Simulation summary

[CCSD(T)//ωB97X-D3(BJ)] ligand redistribution HfCl₄(g) + BH₃(g) → HfHCl₃(g) + BH₂Cl(g) (remark: not checked against measurements): enthalpy change of the reaction at 298 K = 102.6 kJ mol⁻¹
[rev-vdW-DF2] amorphous SiO2 with 4.1 OH per nm², band of the bend of OH bonded to Si (the 2nd highest in wavenumber of 3 such; one mode per cell) at the reacting site before the step O-H* + SiH3(NiPr2) → O-SiH3* + HNiPr2, 1.5 nm² cell (remark: not checked against measurements; one small patch, and a learned potential made the glass): I_IR per cell (E ⊥ surface) = 7.2 km/mol
[PBE0-D3(BJ)] gaseous Zr(N(CH3)2)3Cp: r_min(Zr–N) from the Zr center to the ligand = 2.053 Å, length of the longest bond between the Zr center and a ligand N atom = 2.066 Å, r_min(Zr–C) from the Zr center to the ligand = 2.528 Å, length of the longest bond between the Zr center and a ligand C atom = 2.577 Å, IAO charge on the central Zr = 1.36 e, central-atom Zr net charge from Bader charge analysis = 2.33 e
[r²SCAN] amorphous In-Ga-Zn-O (In:Ga:Zn = 1:3:6), Zn atom (bonded to 4 O; 3.69 Å from the defect) at an O vacancy (charge 0; the missing O was bonded to 1 Ga and 2 Zn; nearest metals Ga at 1.5 Å, Zn at 1.6 Å, Zn at 2.6 Å, Ga at 2.9 Å and Zn at 3.7 Å) (remark: not checked against measurements; a learned potential made the glass; includes a lasting rearrangement of the glass; with the core hole its sign may differ): initial-state chemical shift of the Zn 1s binding energy from its mean in the defect-free film = 0.10 eV, defect-induced initial-state shift in the Zn 1s binding energy of the same atom = -0.40 eV
[r2SCAN molecular dynamics] H-terminated Si(100)-(2×1) (one H per dimer atom) after addition of 0.8 HCl per nm², recoil ejection of SiH2 from the surface, single trajectory, recoil energy 6.438 eV, whole SiH₂ group kicked along the outward surface normal, 2 Si–Si bonds to the surface, group's Si atom 1.78 Å below the topmost atom, 1.18 nm² cell, 0 K: maximum substrate atom displacement at the moment of SiH₂ escape = 0.68 Å
[RPBE] single silver atom on the (0001) face of cobalt: nearest-neighbor Co distance at the lowest-energy site = 2.66 Å, adatom height at the lowest-energy site, relative to the outermost atom of the clean surface = 2.22 Å, Bader charge at the preferred adsorption site = -0.01 e, absolute Hirshfeld spin moment of the adatom at its most stable site = 0.00 μB, E(hcp) − E(fcc) = -0.005 eV
[scalar-relativistic r2SCAN] an isolated pair of neutral Zn and Sr atoms, lowest electronic state found, spin-unrestricted: ⟨S²⟩ at 0.25 Å = 2.00, ⟨S²⟩ at 0.3 Å = 0.00, ⟨S²⟩ at 0.35 Å = 0.00, ⟨S²⟩ at 0.4 Å = 0.00, ⟨S²⟩ at 0.45 Å = 0.00, ⟨S²⟩ at 0.5 Å = 0.00
[rev-vdW-DF2] SiF₂I₂* → SiF₂I* + I* on the Si-terminated NbSi₂(101̄2) surface (remark: the saddle is mainly another motion than the bond's breaking): Si-I bond length in the transition state (breaking bond) = 2.53 Å, absolute value of the transition-state imaginary frequency, frozen slab = 8 cm⁻¹, net QTAIM charge on the adsorbate in the transition state = -0.10 e, zero-point energy correction to the forward activation energy = -0.01 eV
[scalar-relativistic r2SCAN] an isolated pair of neutral Zn and Nb atoms, lowest electronic state found: HOMO energy at 1.3 Å = -3.55 eV, HOMO energy at 1.4 Å = -4.03 eV, HOMO energy at 1.5 Å = -4.02 eV, HOMO energy at 1.6 Å = -4.03 eV, HOMO energy at 1.8 Å = -3.69 eV, HOMO energy at 2 Å = -3.50 eV
[r2SCAN + Landauer transport] the Si-terminated fluorite CoSi2(111) / C11b MoSi2(110) junction, listed from the bottom up, matched at 4:3 surface cells, strained by up to 2.2%, close-packed rows parallel (remark: this method missed its lab check on sharp joins of pure metals; an idealized interface; sensitive to the cell, as the crystal has few channels; a lower structure may exist): areal resistance = 9.68 fΩ m², average electron backscattering probability at the interface for incidence from the lower CoSi₂ = 91.6 %, mean electron reflection probability, upper MoSi₂ side = 40.0 %, Landauer conductance per unit cross-sectional area = 0.06800 ×10¹⁵ S/m²
[GGA-PBEsol] CoSi₂ (No. 225), Pt on the Co site (remark: not checked against measurements): relative formation energy of Pt (most stable site = 0) under extreme Co-rich conditions, at which a native defect forms at no energy cost = 0.00 eV, relative formation energy of Pt (most stable site = 0) under extreme Si-rich conditions, at which a native defect forms at no energy cost = 0.00 eV, formation energy above that of the most favorable Pt site, for chemical potentials at the middle of their allowed range = 0.00 eV
[GGA-PBEsol] wurtzite BeO, stress-free (remark: the same calculation in HSE06 missed its lab check): theoretical energy band gap = 7.5 eV
[GGA-PBEsol] P replacing Si at the (113) twin boundary of C54-type TiSi₂, 1.4 nm⁻² solute, setting a < b < c (remark: not checked against measurements): segregation energy relative to the equivalent site in bulk TiSi₂ (negative if bound), most stable site = -0.20 eV
[ωB97M(2)//PBE0-D3(BJ)] the gas-phase reaction SiF3(NEt2) → SiF3(NHEt) + C2H4 (remark: not checked against measurements): reaction enthalpy ΔH_r at T = 298 K = 75.5 kJ mol⁻¹
[HSE06 on r2SCAN+rVV10 geometries] monolayer ZrSe₂ on monolayer GaSe in antiparallel AbbA BaC stacking, stacking written from the bottom layer up, anion sites capitalized, lattice mismatch fully accommodated by strain (remark: not checked against measurements): E_VBM(Γ) − E_vac (top side) = -6.131 eV, fraction of the VBM state localized on layer 1 from the bottom = 0.00 %, fraction of the VBM state localized on layer 2 from the bottom = 100 %, CB edge position (M point) vs. top vacuum level = -5.026 eV, contribution of layer 1 from the bottom to the conduction band minimum = 1 %, contribution of layer 2 from the bottom to the conduction band minimum = 99 %
[r2SCAN+rVV10//rev-vdW-DF2] MoOCl₄* → MoOCl₃* + Cl* on the Si-terminated (101̄1) surface of hexagonal MoSi₂ (remark: the same calculation in rev-vdW-DF2 missed its lab check; it probably has a faster way to split): activation energy (E_a) relative to the adsorbed reactant state = 0.17 eV, transition-state level on the energy profile, with the gas-phase reactant as zero = -3.66 eV